DFT results

According to r²SCAN, a dilute Br solute in ZrTa3C4 in I4/mmm has a heat of solution of Br on C's site of 3.98 eV, a heat of solution of Br on C's site at saturation of 5.62 eV and a change of volume by one atom of Br on C's site of 16.6 Å³.